First-principles data

Within r2SCAN meta-GGA, KLa3Te4 (R-3m) is found to have a magnetic moment per atom of 0.00 Bohr magnetons per atom.
Within r2SCAN meta-GGA, Ac2FeAlO6 (Fm-3m) is found to have a heat of formation of -3.18 eV per atom.
Fe2O(NO3)4 (20-1) (C2) was studied in r²SCAN+U+rVV10, where its surface energy γ equals 0.24 J/m^2.
Within HSE06 hybrid DFT, PbBiAl2O5F (P4_2/m) is found to have a computed smallest valence-to-conduction band separation at the same k-point of 3.50 eV.